When a Ga atom (bonded to 4 O at 1.82 to 1.91 Å) in low-density a-InGaZnO₄ model with ρ = 5.24 g·cm⁻³ (non-defective cell, melt-quench realization 1) is calculated with r2SCAN with semicore states (remark: such values missed their lab check; a learned potential made the glass), the nuclear quadrupole coupling constant C_Q of ⁷¹Ga is 22.6 MHz.